Calculated properties

With the RPA on formation and cohesion (on r2SCAN's orbitals), we obtain for Li$_3$GeS$_2$ (R$\bar{3}$m, No. 166) a formation energy by the RPA of -1.20 eV per atom and a cohesive energy by the RPA of 3.47 eV per atom. With the RPA on formation and cohesion (on r2SCAN's orbitals), we obtain for V6IrSi (Pm-3) a formation energy by the RPA of -0.46 eV per atom. Calculations on Sr$_3$C$_4$Te (C2/m, No. 12) with the RPA on formation and cohesion (on r2SCAN's orbitals) yield a formation energy by the RPA of -0.66 eV per atom and a cohesive energy by the RPA of 5.07 eV per atom. Calculations on TaAs (I4$_1$md, No. 109) with the RPA on formation and cohesion (on r2SCAN's orbitals) (remark: from grey As) yield a formation energy by the RPA of -0.64 eV per atom. Experiment gives CaC2 (C11, I4/mmm) a formation enthalpy of -59.8 kJ/mol, or -0.207 eV/atom (298 K). With the RPA on formation and cohesion (on r2SCAN's orbitals), we obtain for CaC$_2$-II a formation energy by the RPA of -0.23 eV per atom and a cohesive energy by the RPA of 5.49 eV per atom. With the RPA on formation and cohesion (on r2SCAN's orbitals), we obtain for SrLa$_2$SnTe$_2$ (P$\bar{3}$m1, No. 164) (remark: from white Sn) a formation energy by the RPA of -1.54 eV per atom.